amorphous SiO2 with 4.1 OH per nm², reaction OH* + triazole → C2H2N3* + H2O (triazole = 1,2,4-triazole), 1.45 nm² cell, gas at 10 Pa
functional: transition-state theory on ωB97M-V//r2SCAN+rVV10
remark: not checked against measurements; one patch of a glass that a learned potential made; the slab has a lower form
Arrhenius activation energy of desorption of the gaseous product (250 °C): 0.57 eV
log10 of the rate constant of desorption of the gaseous product in s⁻¹ (250 °C): 9.8